Calculated properties

At the DD-RSH-CAM level, a vanadium-on-In substitution in In2MoO6 in P4_2/mnm (remark: further charges may be stable) shows an Ec − ε(2+/+) of 0.42 eV.
At the r2SCAN with HSE06 band edges level, a vanadium-on-Zr substitution in Zr3N4 (trizirconium tetranitride) in Pnma (site 4c at 0.07 0.25 0.12) shows an Ec − ε(0/-) of 0.27 eV.